Computed values

| crystal | space group | case | theory | remark | result |
|---|---|---|---|---|---|
| Ni₄YGe | #187 | (112̄1) surface | r2SCAN | on (11−21), N next to Ni and Y, H to Ni | dissociation barrier of adsorbed NH₃ (r2SCAN) 0.71 eV; r2SCAN saddle-point energy for NH₃ dissociation -0.48 eV |
| CoZrAs | #62 | (2 1 0) surface | r2SCAN | on (210), N next to Zr, H to Co and Zr | dissociation barrier of adsorbed NH₃ (r2SCAN) 0.97 eV; r2SCAN saddle-point energy for NH₃ dissociation -0.29 eV; r2SCAN final-state (FS) energy of NH₃ split into neighbouring adsorbates -1.79 eV |
| Ba₄GeO₃ | #11 | (1 0 3) surface | r2SCAN | on (103), nearest to O | dissociation barrier of adsorbed NH₃ (r2SCAN) 0.45 eV; r2SCAN saddle-point energy for NH₃ dissociation -0.35 eV; r2SCAN final-state (FS) energy of NH₃ split into neighbouring adsorbates -0.62 eV |
| GaY₅Te₄ | #87 | (0 0 1) surface | r2SCAN | on (001), N next to Y, H to Ga and Y | dissociation barrier of adsorbed NH₃ (r2SCAN) 1.01 eV; r2SCAN final-state (FS) energy of NH₃ split into neighbouring adsorbates -1.02 eV; r2SCAN saddle-point energy for NH₃ dissociation -0.05 eV |